First-principles data

| Compound | System | Theory | Remark | Al 2p3/2 binding energy (referenced to the vacuum level of the adsorbate-free surface, calibrated to one measured line) [eV] |
|---|---|---|---|---|
| clean (0001) face of Al$_{2}$O$_{3}$ in the alpha phase | surface Al atom (bonded to 3 O, and to F of the adsorbate; 0.4 Å above the adsorbate-free surface's top heavy atom) beside reacted SF4 (split into F3S (on O) and F (on Al)), adsorbed at a surface density of 0.73 × 10¹⁴ per cm² | PBEsol ΔSCF on r²SCAN+rVV10 geometries | its lab check passed, but had no case like this; its calibration, in a metal, may not carry over; other products may be lower | 77.95 |